Simulation summary

4H-SiC (P63mc) with a substitutional Zn concentration of 1.3×10²¹/cm³ (2.78% of C lattice sites), ordered neutral h-site dopants, 4 Si neighbors, undoped-host lattice (r2SCAN), site sym. 3m, w/o SOC / TASK on r²SCAN geometries (remark: not checked against measurements; another form is close in energy, and other methods may prefer it) / calculated mean energy of the minority-spin Zn p level in the gap (above the valence band edge) 1.73 eV / calculated bottom of the minority-spin Zn p level in the gap (above the valence band edge) 1.26 eV / calculated top of the minority-spin Zn p level in the gap (above the valence band edge) 2.45 eV / filling of the minority-spin Zn p level in the gap 64 % / share on Zn of the minority-spin Zn p level in the gap 30 %